DFT results

We ran r2SCAN on yttrium aluminum gallium garnet (Y3Ga3Al2O12) and found that its shear modulus is 101 GPa, its Young's modulus is 256 GPa, its Poisson ratio is 0.26, its density is 5.34 g/cm³, its hydrostatic bulk modulus is 180 GPa and its universal anisotropy index is 0.02.
When K2PtTe3O12 [R-3m] is calculated with r2SCAN, the shear modulus is 83.4 GPa, the Young's modulus is 202 GPa, the Poisson ratio is 0.21, the density is 5.51 g/cm³, the hydrostatic bulk modulus is 114 GPa and the universal anisotropy index is 0.25.
We ran r2SCAN on SrNi4In2 [I4/mcm] and found that its shear modulus is 34.2 GPa, its Young's modulus is 90.7 GPa, its Poisson ratio is 0.33, its density is 7.47 g/cm³, its hydrostatic bulk modulus is 86.3 GPa and its universal anisotropy index is 0.07.
We ran r2SCAN on Y4FeAu [C2/c] and found that its shear modulus is 13.5 GPa, its Young's modulus is 37.0 GPa, its Poisson ratio is 0.37, its density is 6.34 g/cm³, its hydrostatic bulk modulus is 45.8 GPa and its universal anisotropy index is 8.8.
When La4Mg3Ga [P4/mmm] is calculated with r2SCAN, the shear modulus is 18.5 GPa, the Young's modulus is 47.5 GPa, the Poisson ratio is 0.29, the density is 4.79 g/cm³, the hydrostatic bulk modulus is 37.0 GPa and the universal anisotropy index is 4.1.
When BaMnSn2F8 [P-1] is calculated with r2SCAN+U+rVV10, the shear modulus is 12.7 GPa, the Young's modulus is 33.9 GPa, the Poisson ratio is 0.34, the density is 5.18 g/cm³, the hydrostatic bulk modulus is 33.8 GPa and the universal anisotropy index is 6.6.
We ran r2SCAN on CaCuCrS3 [P21/m] and found that its shear modulus is 38.6 GPa, its Young's modulus is 98.0 GPa, its Poisson ratio is 0.27, its density is 3.89 g/cm³, its hydrostatic bulk modulus is 68.5 GPa and its universal anisotropy index is 0.99.
When SrLaGa4 [Immm] is calculated with r2SCAN, the shear modulus is 47.1 GPa, the Young's modulus is 112 GPa, the Poisson ratio is 0.19, the density is 5.67 g/cm³, the hydrostatic bulk modulus is 58.8 GPa and the universal anisotropy index is 0.15.
We ran r2SCAN on Pd2BiTe [P-6m2] and found that its shear modulus is 26.9 GPa, its Young's modulus is 74.1 GPa, its Poisson ratio is 0.38, its density is 10.3 g/cm³, its hydrostatic bulk modulus is 102 GPa and its universal anisotropy index is 0.37.
We ran r2SCAN on Hf3NbC2N2 [R-3m] and found that its shear modulus is 191 GPa, its Young's modulus is 464 GPa, its Poisson ratio is 0.22, its density is 12 g/cm³, its hydrostatic bulk modulus is 272 GPa and its universal anisotropy index is 0.12.
When Ruddlesden–Popper Sr4Cr3O10 is calculated with r2SCAN+U, the shear modulus is 71.8 GPa, the Young's modulus is 187 GPa, the Poisson ratio is 0.30, the density is 5.46 g/cm³, the hydrostatic bulk modulus is 158 GPa and the universal anisotropy index is 1.4.
We ran r2SCAN on Pd6As [P4/mmm] and found that its shear modulus is 50.8 GPa, its Young's modulus is 139 GPa, its Poisson ratio is 0.36, its density is 10.8 g/cm³, its hydrostatic bulk modulus is 169 GPa and its universal anisotropy index is 0.41.